- Mg4Hf4SbAs3 (space group Amm2, #38): r2SCAN mean distance from As to its 9 nearest neighbours 2.905 Å